Computed values

formula	case	method	remark	result
amorphous indium gallium zinc oxide with an atomic ratio of In:Ga:Zn = 2:1:2	O atom (neighbours Ga at 1.83 Å (which has 4 O), Ga at 1.86 Å (5 O), Zn at 2.11 Å (5 O); 3.39 Å from the defect) at an O vacancy (charge 0; the missing O was bonded to 2 In and 2 Zn; nearest metals In at 2.0 Å, In at 2.2 Å, Zn at 2.6 Å, Zn at 3.1 Å and In at 3.7 Å)	r²SCAN with half a core hole	such values missed their lab check; a learned potential made the glass; it may ionize in a larger cell	E_onset(with defect) − E_onset(without defect) for the same atom's O K-edge absorption 0.42 eV; O K-edge XANES centroid shift (same atom, with defect minus without) 0.21 eV
HF adspecies on the Si termination of TaSi2(10-12)	-	detailed balance with unit sticking on rev-vdW-DF2	this method missed its lab check on binding energies	log10 of the desorption rate constant in s⁻¹ at 200 °C 11.7; log10 of the desorption rate constant in s⁻¹ at 300 °C 12.0; log10 of the desorption rate constant in s⁻¹ at 400 °C 12.1